Within DSH, Sc2O2S [P-3m1, trigonal] (-4.5% strain applied along the [0001] axis) is found to have a computed energy band gap of 4.2 eV.